Computed values

[rev-vdW-DF2] S1 Se1 Si1 (C2/m): volume = 26.1 Å³/atom
[BEEF-vdW] Cu1 Rh2 Sc1 (P4/mmm): elastic constant C13 = 137.0 GPa, elastic constant C33 = 174.7 GPa, elastic constant C44 = 78.59 GPa, Poisson's ratio (Hill average) = 0.343, longitudinal speed of sound in a polycrystal = 5.014 km/s, transverse speed of sound in a polycrystal = 2.453 km/s
[r²SCAN-L] Li6 O6 Te1 (R-3): calculated band gap = 3.89 eV
[GGA-PBEsol] Cu2GeS2Te (Imm2), -2% uniaxial strain along [010] (remark: without LO-TO splitting): top optical phonon = 374 cm-1
[AM05] Bi1 In4 P1 Sb2 (Amm2): volume = 33.7 Å³/atom
[r²SCAN+D3(BJ)] Pt3 S1 Se3 Te2 (P3m1): density of states within about 0.2 eV of the Fermi level = 0.233 states/eV per atom
[HSE] Zr2HfN (Immm), on the lattice of Zr2TiN: calculated band gap = 0.00 eV
[DFT-LDA] Au1 Cu4 La1 (F-43m): calculated band gap = 0.00 eV
[MS-B86bl] Mg1 O3 Zn2 (I4/mmm), +0.8% equibiaxial strain in (001): volume = 10.0 Å³/atom
[GGA-PBEsol] Hf3 Mg3 Ni1 Pd5 (Cmm2), under 4 GPa pressure: lowest optical phonon at the zone centre (negative if imaginary) = 62.13 cm⁻¹
[HSE] MgCu2GeTe4 (I-42m), at 4 GPa: volume = 26.7 Å³/atom
[HSE] Al1 Hf1 Ni6 (P-6m2): volume = 11.9 Å³/atom